When SiHF2 adsorbed on Si-terminated C54-TiSi2(111) is calculated with rev-vdW-DF2, the smallest bond length between Si of the adsorbate and Ti of the surface is 2.67 Å, the nearest-neighbor distance from adsorbate Si to surface Si is 2.82 Å, the longest F-Si bond length in the adsorbate is 1.64 Å and the Si-H bond length of the adsorbed species is 1.50 Å.

We ran rev-vdW-DF2 on SiH3Br adsorbed on Si-terminated TiSi(210) (axes b < c < a) and found that its smallest bond length between Si of the adsorbate and Ti of the surface is 2.54 Å, its nearest-neighbor distance from adsorbate Si to surface Si is 2.67 Å, its smallest bond length between H of the adsorbate and Ti of the surface is 1.83 Å, its smallest bond length between Br of the adsorbate and Ti of the surface is 2.75 Å, its longest Si-H bond length in the adsorbate is 1.64 Å and its Si-Br bond length of the adsorbed species is 2.51 Å.

When SiH2I(ads) on Ti5Si3(0001) with Si/Ti termination is calculated with rev-vdW-DF2 (remark: the program warned about an electronic state), the smallest bond length between Si of the adsorbate and Ti of the surface is 2.49 Å, the smallest bond length between I of the adsorbate and Ti of the surface is 2.99 Å, the longest Si-H bond length in the adsorbate is 1.56 Å and the Si-I bond length of the adsorbed species is 2.55 Å.

We ran vdW-DF2 on SiCl2 on unpassivated TiN(100) (0.86 intact molecules per nm²) and found that its shortest Si_ads–Ti_surf bond distance is 2.56 Å.